Computed values

[DFT (LDA)] trigonal As1 Hg2 Mg1 P1 in P3m1: formation energy = -0.05 eV per atom